sodium aluminum selenide (NaAlSe2) (space group I4/mcm), temperature: 300 by PET-MAD, anharmonic (SCPH), static frequency at 300 K, on a structure that the potential relaxed and DFT didn't => static SCPH frequency of the lowest zone-center optical mode at 300 K using an MLIP 62 cm^-1
rubidium lithium nickel fluoride (RbLiNiF6) (space group F-43m), temperature: 300 by PET-OMAD, anharmonic (SCPH), static frequency at 300 K (on a structure that the potential relaxed and DFT didn't) => static SCPH frequency of the lowest zone-center optical mode at 300 K using an MLIP 95 cm^-1
CsCuS2 (space group Cmcm), temperature: 300 by PET-MAD, anharmonic (SCPH), static frequency at 300 K, on a structure that the potential relaxed and DFT didn't => static SCPH frequency of the lowest zone-center optical mode at 300 K using an MLIP -14 cm^-1
RbSbTe2 (space group R-3m), temperature: 300 by PET-OMAD, anharmonic (SCPH), static frequency at 300 K (on a structure that the potential relaxed and DFT didn't) => static SCPH frequency of the lowest zone-center optical mode at 300 K using an MLIP 53 cm^-1
C14 Laves phase ScTc2 (space group P63/mmc), temperature: 300 by PET-OMAD, anharmonic (SCPH), static frequency at 300 K, on a structure that the potential relaxed and DFT didn't => static SCPH frequency of the lowest zone-center optical mode at 300 K using an MLIP 97 cm^-1
intermetallic CaYIr4 (space group F-43m), temperature: 300 by PET-OMAD, anharmonic (SCPH), static frequency at 300 K (on a structure that the potential relaxed and DFT didn't) => static SCPH frequency of the lowest zone-center optical mode at 300 K using an MLIP 77 cm^-1
potassium fluoride (KF3) (space group Pnnm), temperature: 300 by PET-OMAD, anharmonic (SCPH), static frequency at 300 K (on a structure that the potential relaxed and DFT didn't) => static SCPH frequency of the lowest zone-center optical mode at 300 K using an MLIP 42 cm^-1
elpasolite K2NaScF6, temperature: 300 by PET-MAD, anharmonic (SCPH), static frequency at 300 K, on a structure that the potential relaxed and DFT didn't => static SCPH frequency of the lowest zone-center optical mode at 300 K using an MLIP -29 cm^-1
rubidium gold germanide (Rb3AuGe4) (space group Pmmn), temperature: 300 by PET-OMat, anharmonic (SCPH), static frequency at 300 K, on a structure that the potential relaxed and DFT didn't => static SCPH frequency of the lowest zone-center optical mode at 300 K using an MLIP 19 cm^-1
sodium cadmium antimonide (NaCdSb) (space group P6_3mc), temperature: 300 by PET-OMAD, anharmonic (SCPH), static frequency at 300 K (on a structure that the potential relaxed and DFT didn't) => static SCPH frequency of the lowest zone-center optical mode at 300 K using an MLIP 57 cm^-1
silver calcium oxide (Ag2CaO4) (space group I4_1/a), temperature: 300 by PET-MAD, anharmonic (SCPH), static frequency at 300 K, on a structure that the potential relaxed and DFT didn't => static SCPH frequency of the lowest zone-center optical mode at 300 K using an MLIP 126 cm^-1
CsTi2O3F3 (space group R3m), temperature: 300 by PET-MAD, anharmonic (SCPH), static frequency at 300 K, on a structure that the potential relaxed and DFT didn't => static SCPH frequency of the lowest zone-center optical mode at 300 K using an MLIP 56 cm^-1
Th2SnPo (space group R-3m), temperature: 300 by PET-MAD, anharmonic (SCPH), static frequency at 300 K, on a structure that the potential relaxed and DFT didn't => static SCPH frequency of the lowest zone-center optical mode at 300 K using an MLIP 84 cm^-1
rubidium niobium chloride (RbNbCl6) (space group R-3), temperature: 300 by PET-OMAD, anharmonic (SCPH), static frequency at 300 K (on a structure that the potential relaxed and DFT didn't) => static SCPH frequency of the lowest zone-center optical mode at 300 K using an MLIP 23 cm^-1
lithium lanthanum beryllium carbide (LiLaBe4C4) (space group P4/mmm), temperature: 300 by PET-OMat, anharmonic (SCPH), static frequency at 300 K, on a structure that the potential relaxed and DFT didn't => static SCPH frequency of the lowest zone-center optical mode at 300 K using an MLIP 91 cm^-1
Cs2AgF3 (space group Immm), temperature: 300 by PET-OMAD, anharmonic (SCPH), static frequency at 300 K (on a structure that the potential relaxed and DFT didn't) => static SCPH frequency of the lowest zone-center optical mode at 300 K using an MLIP 42 cm^-1
sodium gold telluride (Na3AuTe) (space group P4/nmm), temperature: 300 by PET-OMAD, anharmonic (SCPH), static frequency at 300 K (on a structure that the potential relaxed and DFT didn't) => static SCPH frequency of the lowest zone-center optical mode at 300 K using an MLIP 16 cm^-1
lithium barium iodide (LiBaI3) (space group Cmcm), temperature: 300 by PET-OMAD, anharmonic (SCPH), static frequency at 300 K (on a structure that the potential relaxed and DFT didn't) => static SCPH frequency of the lowest zone-center optical mode at 300 K using an MLIP 37 cm^-1
cesium iodide (CsI) (space group Cmcm), temperature: 300 by PET-OMAD, anharmonic (SCPH), static frequency at 300 K (on a structure that the potential relaxed and DFT didn't) => static SCPH frequency of the lowest zone-center optical mode at 300 K using an MLIP 17 cm^-1
NaAsTe2 (space group R-3m), temperature: 300 by PET-OMAD, anharmonic (SCPH), static frequency at 300 K (on a structure that the potential relaxed and DFT didn't) => static SCPH frequency of the lowest zone-center optical mode at 300 K using an MLIP 80 cm^-1
potassium calcium bromide (KCaBr3) (space group R-3c), temperature: 300 by PET-OMAD, anharmonic (SCPH), static frequency at 300 K (on a structure that the potential relaxed and DFT didn't) => static SCPH frequency of the lowest zone-center optical mode at 300 K using an MLIP -3 cm^-1
SrLaO2I (space group Cmcm), temperature: 300 by PET-MAD, anharmonic (SCPH), static frequency at 300 K, on a structure that the potential relaxed and DFT didn't => static SCPH frequency of the lowest zone-center optical mode at 300 K using an MLIP 44 cm^-1
strontium bromide (SrBr2) (space group Fm-3m), temperature: 300 by PET-OMAD, anharmonic (SCPH), static frequency at 300 K (on a structure that the potential relaxed and DFT didn't) => static SCPH frequency of the lowest zone-center optical mode at 300 K using an MLIP 94 cm^-1
Sr3HfP3H (space group Pm-3m), temperature: 300 by PET-OMat, anharmonic (SCPH), static frequency at 300 K, on a structure that the potential relaxed and DFT didn't => static SCPH frequency of the lowest zone-center optical mode at 300 K using an MLIP -63 cm^-1